Task: estimate the r²SCAN result for CsRb2AlF6 in #129.
Answer: net magnetic moment μ 0.00 μB/atom

Task: estimate the r²SCAN result for Cs2Ca2W3O12 in P213.
Answer: net magnetic moment μ 0.00 μB/atom

Q: What does r2SCAN+rVV10 give for BiCl3 in #176?
A: The net magnetic moment μ is 0.00 μB/atom.

Q: What does r²SCAN give for Na2NiRuAs2 in #11 (remark: the magnetic order is undecided)?
A: The net magnetic moment μ is 0.00 μB/atom.

Q: What does r2SCAN+rVV10 give for TlOCl in #166?
A: The net magnetic moment μ is 0.00 μB/atom.

Task: estimate the r2SCAN+rVV10 result for Th2N2Te in #139.
Answer: net magnetic moment μ 0.00 μB/atom

Q: What does PBE give for Sc3CuC4 in Immm?
A: The net magnetic moment μ is 0.00 μB/atom.

Q: What does r²SCAN give for Ti4CoGa5 in #123?
A: The net magnetic moment μ is 0.00 μB/atom.

Q: What does r2SCAN+rVV10 give for LiMoO3(OH)·H2O in #4?
A: The net magnetic moment μ is 0.00 μB/atom.

Q: What does r²SCAN give for BaCu2As4 in #139?
A: The net magnetic moment μ is 0.00 μB/atom.

Q: What does r²SCAN give for Ti3MoC4 in #221?
A: The net magnetic moment μ is 0.00 μB/atom.

Q: What does r²SCAN give for LaBe2Al in #166?
A: The net magnetic moment μ is 0.00 μB/atom.

Q: What does r²SCAN give for Pt2PbBi3 in #6?
A: The net magnetic moment μ is 0.00 μB/atom.

Task: estimate the r²SCAN result for NdScO3 in #62 (remark: 4f moments left out).
Answer: net magnetic moment μ 0.00 μB/atom

Task: estimate the r²SCAN result for NaAgNb2O6 in #146.
Answer: net magnetic moment μ 0.00 μB/atom

Task: estimate the r²SCAN result for L12 TiPd3 in #221.
Answer: net magnetic moment μ 0.00 μB/atom

Q: What does r²SCAN give for LaOsN in #131 (remark: the magnetic order is undecided)?
A: The net magnetic moment μ is 0.05 μB/atom.

Q: What does r²SCAN give for alumotantite (AlTaO4)?
A: The net magnetic moment μ is 0.00 μB/atom.

Task: estimate the r2SCAN+rVV10 result for Hf4Al11Si in #47.
Answer: net magnetic moment μ 0.00 μB/atom

Q: What does r²SCAN give for Rb2GeCl2F4 in #139?
A: The net magnetic moment μ is 0.00 μB/atom.

Task: estimate the r2SCAN+rVV10 result for NaLi3Zn2I8 in #166.
Answer: net magnetic moment μ 0.00 μB/atom

Q: What does r²SCAN give for Hf6RuBe22 in #225?
A: The net magnetic moment μ is 0.00 μB/atom.

Task: estimate the r²SCAN result for KZnSiP2 in #12.
Answer: net magnetic moment μ 0.00 μB/atom

Q: What does HSE06 give for fergusonite LuNbO4 in C2/c?
A: The net magnetic moment μ is 0.00 μB/atom.